Within ωB97X-D3(BJ), gaseous WO3 (name: tungsten trioxide) is found to have a Hirshfeld charge on the W atom of 1.05 e and a Hirshfeld charge on each O atom of -0.35 e.

Within ωB97X-D3(BJ), gaseous W(CO)4(NCMe) (name: (acetonitrile)tetracarbonyltungsten) is found to have a Hirshfeld charge on the W atom of 0.15 e, a least positive Hirshfeld charge on one carbonyl ligand of -0.15 e, a most positive Hirshfeld charge on one carbonyl ligand of -0.05 e and a Hirshfeld charge on the acetonitrile ligand of 0.24 e.

Within ωB97X-D3(BJ), gaseous W(CO)3(N2)⁺ (doublet, cation of: tricarbonyl(dinitrogen)tungsten) is found to have a Hirshfeld charge on the W atom of 0.54 e, a least positive Hirshfeld charge on one carbonyl ligand of 0.05 e, a most positive Hirshfeld charge on one carbonyl ligand of 0.12 e, a Hirshfeld charge on the dinitrogen ligand of 0.21 e, a Hirshfeld spin population on the W atom of 0.70 and a lowest Hirshfeld spin population on one carbonyl ligand of 0.06.

gaseous WF2⁻ (quartet, anion of: tungsten difluoride) was studied in ωB97X-D3(BJ) (remark: a ground state's spin is unsure), where its Hirshfeld charge on the W atom equals -0.30 e, its Hirshfeld charge on each F atom equals -0.35 e, its Hirshfeld spin population on the W atom equals 2.87 and its Hirshfeld spin population on each F atom equals 0.07.

Within ωB97X-D3(BJ), gaseous WF(OH) (name: fluoro(hydroxo)tungsten) (remark: a ground state's spin is unsure) is found to have a Hirshfeld charge on the W atom of 0.27 e, a Hirshfeld charge on the F atom of -0.21 e, a Hirshfeld charge on the hydroxo ligand of -0.07 e, a Hirshfeld spin population on the W atom of 2.02, a Hirshfeld spin population on the F atom of -0.01 and a Hirshfeld spin population on the hydroxo ligand of -0.01.

gaseous WHCl4⁺ (singlet, cation of: tetrachlorohydridotungsten) was studied in ωB97X-D3(BJ), where its Hirshfeld charge on the W atom equals 0.66 e, its Hirshfeld charge on the H atom equals 0.01 e, its least positive Hirshfeld charge on one Cl atom equals 0.07 e and its most positive Hirshfeld charge on one Cl atom equals 0.10 e.

Within ωB97X-D3(BJ), gaseous W(NtBu)2⁻ (doublet, anion of: bis(tert-butylimido)tungsten) is found to have a Hirshfeld charge on the W atom of -0.05 e, a Hirshfeld charge on each tert-butylimido ligand of -0.48 e, a Hirshfeld spin population on the W atom of 0.95 and a Hirshfeld spin population on each tert-butylimido ligand of 0.02.

Within ωB97X-D3(BJ), gaseous WO(OH)⁻ (triplet, anion of: hydroxooxotungsten) (remark: a ground state's spin is unsure) is found to have a Hirshfeld charge on the W atom of -0.21 e, a Hirshfeld charge on the lone O on the central W of -0.50 e, a Hirshfeld charge on the hydroxo ligand of -0.29 e, a Hirshfeld spin population on the W atom of 2.03, a Hirshfeld spin population on the lone O on the central W of -0.04 and a Hirshfeld spin population on the hydroxo ligand of 0.01.

gaseous WCl3Br2⁻ (triplet, anion of: dibromotrichlorotungsten) was studied in ωB97X-D3(BJ), where its Hirshfeld charge on the W atom equals 0.32 e, its Hirshfeld charge on each Cl atom equals -0.20 e, its Hirshfeld charge on each Br atom equals -0.36 e, its Hirshfeld spin population on the W atom equals 1.58, its Hirshfeld spin population on each Cl atom equals 0.07 and its Hirshfeld spin population on each Br atom equals 0.12.

gaseous WOI2⁺ (doublet, cation of: diiodooxotungsten) was studied in ωB97X-D3(BJ), where its Hirshfeld charge on the W atom equals 0.70 e, its Hirshfeld charge on the O atom equals -0.18 e, its Hirshfeld charge on each I atom equals 0.24 e, its Hirshfeld spin population on the W atom equals 0.99, its Hirshfeld spin population on the O atom equals -0.02 and its Hirshfeld spin population on each I atom equals 0.01.

Within ωB97X-D3(BJ), gaseous WOS2⁺ (doublet, rearranged, cation of: oxodisulfidotungsten) is found to have a Hirshfeld charge on the W atom of 0.97 e, a Hirshfeld charge on the O atom of -0.20 e, a Hirshfeld charge on each S atom of 0.11 e, a Hirshfeld spin population on the W atom of 0.96, a Hirshfeld spin population on the O atom of -0.03 and a Hirshfeld spin population on each S atom of 0.03.

gaseous W(C6H6)2 (name: bis(benzene)tungsten) was studied in ωB97X-D3(BJ), where its Hirshfeld charge on the W atom equals 0.06 e and its Hirshfeld charge on each benzene ligand equals -0.03 e.